With DFT (PBEsol), we obtain for CoFeV<sub>2</sub> [P4/mmm, No. 123] a ΔH<sub>f</sub> of -0.1 eV/atom.
Calculations on Al<sub>6</sub>CoCu<sub>2</sub>Ir [P-3m1, No. 164] (P-3m1 configuration, 0% heteroatomic pairs) with r2SCAN-L (remark: doubtful: it includes the strain energy of another functional's geometry) yield a ΔH<sub>f</sub> of -0.5 eV/atom.
Calculations on ordered Sn<sub>0.4375</sub>Ge<sub>0.4375</sub>Si<sub>0.125</sub> [P3m1, No. 156] with DFT (PBEsol) yield a ΔH<sub>f</sub> of 0.1 eV/atom.
Calculations on Ti3VCN [Amm2] with HSE06 hybrid DFT (remark: doubtful: it includes the strain energy of another functional's geometry) yield a ΔH<sub>f</sub> of -1.1 eV/atom.
With DFT (PBEsol), we obtain for Ga<sub>3</sub>Ni<sub>2</sub>Y<sub>2</sub> [C2/m, No. 12] a ΔH<sub>f</sub> of -0.6 eV/atom.
With AM05, we obtain for Cs2HgTe2 [C2/m] (remark: doubtful: it includes the strain energy of another functional's geometry) a ΔH<sub>f</sub> of -0.8 eV/atom.
With r2SCAN+rVV10, we obtain for As<sub>2</sub>CrSe<sub>6</sub> [R3, No. 146] a ΔH<sub>f</sub> of -0.1 eV/atom.
Calculations on RhRu7 [Fm-3m] with r2SCAN meta-GGA yield a ΔH<sub>f</sub> of 0.1 eV/atom.
Calculations on Se<sub>3</sub>SnTe<sub>3</sub>Zr<sub>2</sub> [P3m1, No. 156] with r2SCAN+rVV10 yield a ΔH<sub>f</sub> of -0.9 eV/atom.
With r2SCAN+rVV10, we obtain for CuSnS3 [P21/m] a ΔH<sub>f</sub> of -0.3 eV/atom.
With PET-OMat-S (machine-learned potential), we obtain for Cd<sub>5</sub>MgSTe<sub>5</sub> [Pmm2, No. 25] a ΔH<sub>f</sub> of -0.5 eV/atom.
With r2SCAN meta-GGA, we obtain for ordered Sn<sub>0.0625</sub>Ge<sub>0.125</sub>Si<sub>0.8125</sub> [P-42m, No. 111] a ΔH<sub>f</sub> of 0.0 eV/atom.
Calculations on Co4Ni3 [Cm] with DFT (PBEsol) yield a ΔH<sub>f</sub> of 0.0 eV/atom.
Calculations on BiSSc<sub>4</sub>SeTe [P2/m, No. 10] with DFT-LDA (remark: doubtful: it includes the strain energy of another functional's geometry) yield a ΔH<sub>f</sub> of -1.5 eV/atom.
Calculations on ordered Cd<sub>0.2</sub>Zn<sub>0.8</sub>S<sub>0.2</sub>Se<sub>0.8</sub> [I-4m2, No. 119] with r2SCAN meta-GGA yield a ΔH<sub>f</sub> of -0.8 eV/atom.
Calculations on orthorhombic Ni2CoAgIn2 [Amm2] with MACE-MPA-0 (machine-learned potential) yield a ΔH<sub>f</sub> of 0.2 eV/atom.
With PET-OMat-S (machine-learned potential), we obtain for Ir<sub>12</sub>NiPt [P-1, No. 2] a ΔH<sub>f</sub> of 0.0 eV/atom.
With MACE-MPA-0 (machine-learned potential), we obtain for Li<sub>2</sub>MnS<sub>4</sub>Sn [Pc, No. 7] a ΔH<sub>f</sub> of -0.9 eV/atom.
With BEEF-vdW, we obtain for Ga<sub>4</sub>PS<sub>4</sub>Sb<sub>3</sub> [Cm, No. 8] (remark: doubtful: it includes the strain energy of another functional's geometry) a ΔH<sub>f</sub> of -0.4 eV/atom.
Calculations on NaLaZr2O6 [P4/mmm] with SevenNet-l3i5 (machine-learned potential) yield a ΔH<sub>f</sub> of -3.1 eV/atom.
Calculations on C3Si [Pmma] with DFT (PBEsol) yield a ΔH<sub>f</sub> of 0.4 eV/atom.
Calculations on AuV [Pm-3m, No. 221] with DFT-LDA yield a ΔH<sub>f</sub> of 0.2 eV/atom.
Calculations on Au<sub>2</sub>BaHfTe<sub>4</sub> [I222, No. 23] with r2SCAN meta-GGA yield a ΔH<sub>f</sub> of -0.8 eV/atom.
With DFT (PBEsol), we obtain for Fe6AlSi [P-6m2] a ΔH<sub>f</sub> of -0.2 eV/atom.
Calculations on CoIrScSi [F-43m, No. 216] with r2SCAN meta-GGA yield a ΔH<sub>f</sub> of -0.7 eV/atom.
With HSE06 hybrid DFT, we obtain for Nb<sub>3</sub>Ru<sub>5</sub>Ti<sub>2</sub> [P4/mmm, No. 123] a ΔH<sub>f</sub> of -0.6 eV/atom.
Calculations on Mg2Hg2S3Se [R3m] with SCAN+rVV10 (remark: doubtful: it includes the strain energy of another functional's geometry) yield a ΔH<sub>f</sub> of -0.9 eV/atom.
With r2SCAN+rVV10, we obtain for Ca5Ga4Pb [P4/mmm] a ΔH<sub>f</sub> of -0.5 eV/atom.
Calculations on GaV<sub>3</sub> [P6<sub>3</sub>/mmc, No. 194] with HSE06 hybrid DFT yield a ΔH<sub>f</sub> of -0.2 eV/atom.
Calculations on AgCuHgS<sub>4</sub>Zr [I-4, No. 82] with PET-OMAD-S (machine-learned potential) yield a ΔH<sub>f</sub> of -0.6 eV/atom.
With MACE-MPA-0 (machine-learned potential), we obtain for ordered Mn<sub>2</sub>HgSe<sub>0.5</sub>Te<sub>2.5</sub> [Cm, No. 8] a ΔH<sub>f</sub> of -0.2 eV/atom.
Calculations on Eu4Pd5P5 [Cmcm] with PBE+U yield a ΔH<sub>f</sub> of -1.0 eV/atom.